Simulation summary

rev-vdW-DF2 predicts that transfer of NO from adsorbed Ni(NO) to the Ni(111) surface, leaving a Ni adatom has a Ni-O bond length in the transition state (breaking bond) of 2.63 Å, a magnitude of the imaginary frequency at the transition state in the rigid-slab approximation of 64 1/cm, a net charge on the adsorbate at the saddle point (Bader partitioning) of -0.45 e and a ZPE(TS) − ZPE(reactant state) of -0.01 eV.
rev-vdW-DF2 gives the reaction Ni(acac)2* → Ni(acac)* + acac* on Ni/Si-terminated NiSi(111) precovered with 1.3 acac per nm² (1.54 nm² cell, acac: acetylacetonate) (remark: the saddle has no imaginary mode on a rigid slab; DFT didn't follow the whole path) a Ni-O bond length in the transition state (breaking bond) of 2.73 Å, a net charge on the adsorbate at the saddle point (Bader partitioning) of -2.76 e and a ZPE(TS) − ZPE(reactant state) of 0.01 eV.